Calculated properties

At the r²SCAN level, orthorhombic Ca2MgRu2 (Immm) shows a Drude plasma frequency of 4.84 eV, a root mean square (RMS) electron velocity on the Fermi surface of 7.83 ×10⁵ m/s, an interconnect figure of merit ρλ of 17.6 ×10⁻¹⁶ Ω m², a ħω_p,min of 2.37 eV, a maximum plasma frequency of 7.55 eV and a ρ_0λ along the best axis of 7.83 ×10⁻¹⁶ Ω m².
At the r²SCAN level, monoclinic La4CoBi (C2/m) shows an imaginary part of the interband dielectric function at 0.5 eV of 60, an imaginary part of the interband dielectric function at 0.75 eV of 50, an imaginary part of the interband dielectric function at 1 eV of 41, an imaginary part of the interband dielectric function at 1.25 eV of 29, an imaginary part of the interband dielectric function at 1.5 eV of 23 and an imaginary part of the interband dielectric function at 2 eV of 17.
According to r²SCAN, tetragonal Hf2MoZn (P4/mmm) has a bare intraband plasma frequency ħω_p of 4.85 eV, a minimum Drude plasma frequency over polarization directions of 4.16 eV, a lowest volume plasmon energy E_p of 18.62 eV, a solar absorptance at zero transmittance of 45 %, a visible light transmission (VLT) through a 10 nm film of 28 % and a width of the hyperbolic region of 0.00 eV.
According to r²SCAN, tetragonal NiPd2 (I4/mmm) has a site-projected magnetic moment of Ni of 1.08 μ_B and a site-projected magnetic moment of Pd of 0.32 μ_B.
At the r²SCAN level, orthorhombic BaAg2P4 (Fddd) shows a ratio of absorption cross-section to particle volume for a small sphere suspended in water at wavelengths of 400 to 700 nm of 7.4 μm²/μm³ and a ratio of absorption cross-section to particle volume for a small sphere suspended in water at wavelengths of 700 to 1350 nm of 3.3 μm²/μm³.
At the r²SCAN level, tetragonal ScNi2B2 (I4/mmm) shows a ratio of absorption cross-section to particle volume for a small sphere suspended in water at wavelengths of 400 to 700 nm of 21 μm²/μm³ and a ratio of absorption cross-section to particle volume for a small sphere suspended in water at wavelengths of 700 to 1350 nm of 3.7 μm²/μm³.
According to r²SCAN, orthorhombic Y6PdCu5 (Cmmm) has an imaginary part of the interband dielectric function at 3 eV of 6.3 and an imaginary part of the interband dielectric function at 5 eV of 8.9.
According to r²SCAN, orthorhombic MgZrZn6 (Amm2) has an imaginary part of the interband dielectric function at 0.5 eV of 70, an imaginary part of the interband dielectric function at 0.75 eV of 40, an imaginary part of the interband dielectric function at 1 eV of 34, an imaginary part of the interband dielectric function at 1.25 eV of 31, an imaginary part of the interband dielectric function at 1.5 eV of 30 and an imaginary part of the interband dielectric function at 2 eV of 26.
According to r²SCAN, orthorhombic ZnNpO4 (Cmmm) has a magnitude of the spin contribution to the neptunium magnetic moment in the presence of SOC of 0.85 μ_B.
At the r²SCAN level, Au8Sn3 (C2/m) shows an average QTAIM charge of Au of -0.32 e and an average QTAIM charge of Sn of 0.86 e.
According to r²SCAN, orthorhombic Y(TeO3)Br (Pnma) has a Bader volume averaged over Y sites of 13.0 Å³, a Bader volume averaged over Te sites of 20.7 Å³, a Bader volume averaged over Br sites of 38.6 Å³ and a Bader volume averaged over O sites of 16.6 Å³.
At the r2SCAN shifted to the HSE06 gap level, orthorhombic FrCuInF6 (Imma) shows a n_a(589 nm) of 1.52, a refractive index n along [010] at λ = 589 nm of 1.47 and a refractive index n in the crystallographic c direction at λ = 589 nm of 1.48.
At the r2SCAN+rVV10 level, monoclinic Li3LaI6 (C2) shows an electric field gradient V_zz at La of 1.98 ×10²¹ V/m², a quadrupole asymmetry parameter for lanthanum of 0.25, a modulus of the lanthanum nuclear quadrupole coupling e²Qq/h of 9.86 MHz and a frequency of the uppermost La NQR line of 2.10 MHz.
At the r2SCAN shifted to the HSE06 gap level, tetragonal Bi2O3 (P42/nmc) shows a n_⊥c (λ = 589 nm) of 2.50 and a refractive index n in the crystallographic c direction at λ = 589 nm of 2.51. In the lab, Bi2O3 (monoclinic, P21/c) shows a refractive index of 2.45 (at 589 nm, only one index listed). In the lab, Bi2O3 (α (bismite), P21/c) shows a refractive index of 2.42 (at 589 nm).
According to r²SCAN, tetragonal AgH4F5 (I41/a) has an energy above the hull (EAH) of 1 meV per atom, an E_coh of 3.23 eV/atom and a crystallographic density D_x of 3.15 g/cm³.
At the r2SCAN+rVV10 level, monoclinic RbTlZn2Br6 (C2/c) shows an E_form of -1.17 eV/atom.